## CsCuTeS3 [P213]
HSE06 results
calculated least direct gap: 2.74 eV
calculated band gap with spin-orbit coupling: 2.58 eV
experiment: CsCuTeS3 (cubic): band gap 2.15 eV

## Ge11As9 [Pnnm]
r2SCAN results
density: 3.22 g/cm³
energy above competing phases: 28 meV/atom
cohesive energy: 3.45 eV/atom

## Ba2CdHfO5 [Ima2]
r2SCAN results
bulk modulus: 107 GPa

## β-calcium metasilicate [P-1]
r2SCAN results
density: 2.91 g/cm³
energy above competing phases: -28 meV/atom
cohesive energy: 6.31 eV/atom
experiment: density 2.92 g/cm³ (β (wollastonite))

## K2CuVSe4 (0 0 1) [Fddd]
r2SCAN+rVV10 results
ionization energy: 4.33 eV

## B5C2N5 [Pmma]
r2SCAN results
formation energy: -1.09 eV per atom

## Fe6CoAl [P4/mmm]
r2SCAN results
magnetic moment: 2.18 μB per atom

## calcium metatantalate [P-31m], helium interstitial (He_i)
r2SCAN results
remark: in a cell of 18 atoms
binding energy of one added He atom: -0.50 eV
volume that one added He atom takes up: 13.5 Å³

## Hf2Zr4SiBr12 [P-1]
HSE06 results
calculated band gap: 0.40 eV

## PbHgCd4O4(BO3)2 [Pnma]
r2SCAN results
formation energy: -1.52 eV per atom

## Y4In2Se7 (1 1 -1) [C2/m]
r2SCAN+rVV10 results
surface energy: 0.71 J/m²

## Y2O2(O2) [C2/m]
r2SCAN+rVV10 results
density: 4.97 g/cm³
cohesive energy: 6.56 eV/atom

## RbZnHTe [P21/m]
r2SCAN results
density: 3.79 g/cm³
energy above competing phases: 40 meV/atom
cohesive energy: 2.33 eV/atom

## Mg2InGaI6 [P21/m]
HSE06 results
calculated band gap: 2.80 eV

## Na3Sc7Zr3S15 [Cm]
r2SCAN results
density: 3.21 g/cm³
energy above competing phases: 71 meV/atom
cohesive energy: 5.29 eV/atom
states at Fermi level: 0.25 per eV per atom

## calcium hafnate [R-3]
HSE06 results
calculated band gap: 6.67 eV